First-principles data

- ClF3 adsorbed on OH-terminated amorphous HfO2 (6.7 OH nm⁻²), coverage 0.84 per nm², reacted: split into FCl (unbound) and 2 × F (on Hf), 2 Cl-F bonds opened: ωB97M-V//r2SCAN+rVV10 (remark: not checked against measurements; one small patch, and a learned potential made the glass; other products may be lower) reactive adsorption energy from the gas (negative if exothermic) -3.50 eV
- HfI4 adsorbed on amorphous SiO2 with 4.1 Si-CH3 per nm², coverage 0.69 per nm², reacted: split into HfI3 (on O) and I (on Si), 1 Hf-I bond opened: RPBE-D3//r2SCAN+rVV10 (remark: not checked against measurements; one small patch, and a learned potential made the glass; other products may be lower) reactive adsorption energy from the gas (negative if exothermic) -1.37 eV
- H2O2 adsorbed on H-terminated Si(111), with one H on each top Si atom, coverage 0.87 per nm², reacted: split into 2 × OH (on Si), 1 O-O bond opened: rev-vdW-DF2//r2SCAN+rVV10 (remark: not checked against measurements; other products may be lower) reactive adsorption energy from the gas (negative if exothermic) -4.02 eV
- InMe3 adsorbed on amorphous Al2O3 with 7.2 OH per nm², coverage 0.90 per nm², reacted: split into InC2H6 (on O) and CH3 (on Al), 1 In-C bond opened: HSE06-D3//r2SCAN+rVV10 (remark: not checked against measurements; one small patch, and a learned potential made the glass; the surface is metastable, as it has a lower form; other products may be lower) reactive adsorption energy from the gas (negative if exothermic) -1.26 eV
- HNEt2 adsorbed on hydroxylated anatase TiO2(001), with 4.7 terminal OH per nm², coverage 0.78 per nm², reacted: C4H12N (with H from the surface, unbound): RPBE-D3//r2SCAN+rVV10 (remark: not checked against measurements; the real surface's reconstruction is left out; other products may be lower) reactive adsorption energy from the gas (negative if exothermic) -1.42 eV
- CF3COOH/H(1 ML, fcc)/Ru(0001), coverage 0.99 per nm², reacted: C2H2O2F3 (with H from the surface, on Ru): rev-vdW-DF2 (remark: not checked against measurements; other products may be lower) reactive adsorption energy from the gas (negative if exothermic) -0.36 eV
- AlMe2(OiPr) adsorbed on Si0.5Ge0.5(100)-(2×1), with one H on each dimer atom, coverage 0.82 per nm², reacted: its O on 1 Si, its Al on 1 Ge, inserted into a surface bond, and in the surface 1 Ge-Si bond opened: HSE06-D3//r2SCAN+rVV10 (remark: not checked against measurements; one random arrangement of the alloy; counts from the monomer, though the vapour can be largely dimers; other products may be lower) reactive adsorption energy from the gas (negative if exothermic) -1.32 eV
- W(CO)6 on amorphous Si3N4 (4.3 NH2 and 4.3 NH per nm²), coverage 0.86 per nm², reacted: 1 of its C on 1 N, 1 of its O on 1 Si, inserted into a surface bond, and in the surface 1 Si-N bond opened: r2SCAN+rVV10 (remark: not checked against measurements; one small patch, and a learned potential made the glass; the surface is metastable, as it has a lower form; other products may be lower) reactive adsorption energy from the gas (negative if exothermic) -1.20 eV
- ZnMe2 adsorbed on bare Ge(100), with buckled dimers (p(2×2)), coverage 0.78 per nm², reacted: split into ZnCH3 (on Ge) and CH3 (on Ge), 1 Zn-C bond opened: RPBE-D3//r2SCAN+rVV10 (remark: the same calculation in r2SCAN+rVV10 missed its lab check; other products may be lower) reactive adsorption energy from the gas (negative if exothermic) -1.52 eV
- Si2Cl6 adsorption complex on hydroxylated rutile SnO2(110) (4.7 terminal OH/nm², 4.7 bridging OH/nm²), coverage 0.78 per nm², reacted: split into SiOCl3 (with O from the surface, unbound), SiCl2 (on O) and Cl (on Sn), 1 Si-Si and 1 Si-Cl bonds opened: RPBE-D3//r2SCAN+rVV10 (remark: not checked against measurements; electrons probably enter the slab's conduction band, so it's sensitive to the cell and method; depends on the slab's thickness; other products may be lower) reactive adsorption energy from the gas (negative if exothermic) -3.27 eV
- SiMe3Cl adsorbed on bare β-Mo2N(001), coverage 0.69 per nm², reacted: split into SiC3H9 (on Mo) and Cl (on Mo), 1 Si-Cl bond opened: vdW-DF2 (remark: the same calculation in r2SCAN+rVV10 missed its lab check; the surface is metastable, as it has a lower form; other products may be lower) reactive adsorption energy from the gas (negative if exothermic) -1.27 eV